Crystal	Space group	Theory	Remark	Heat of formation [eV/atom]
Sc₆SiSe₅	C2/m, No. 12	TM	doubtful: it includes the strain energy of another functional's geometry	-1.58
KLaS₂ (potassium lanthanum sulfide)	R3̄m, No. 166	HSE06	-	-2.11
Ba2ZnAsSb	P21/m	HSE06	-	-1.05
Mn₆In₃GaAl₂	Cm, No. 8	r²SCAN	-	-0.09
Mg₃Pd₂Ag₃	P6̄2m, No. 189	r²SCAN+SOC	doubtful: it includes the strain energy of another functional's geometry	-0.35
RhTeBr	P3m1, No. 156	PET-OMat-S+D3(BJ) (machine-learned potential)	-	-0.54
ordered InP₀.₅As₀.₅	Pca2₁, No. 29	r²SCAN	-	-0.25
Mn₄CuAl₅	P4/mmm, No. 123	GGA-PBEsol	-	-0.24